DFT results

Q: What does PBEsol give for a nanosheet of InGaS2?
A: The me* is 0.21 m_e.

Task: estimate the revPBE+D3(BJ) result for SrGa2As2 [P21/c, No. 14] ((001) biaxial strain, ε = -1%).
Answer: me* 0.31 m_e

Task: estimate the r²SCAN result for Al5P2As3 [Imm2] (on the lattice of Ga5P2As3) (remark: doubtful).
Answer: me* 0.33 m_e

Q: What does WC give for YScAlN3 [P3m1, No. 156] (remark: doubtful: the gap is so narrow that the bands may be inverted)?
A: The me* is 0.26 m_e.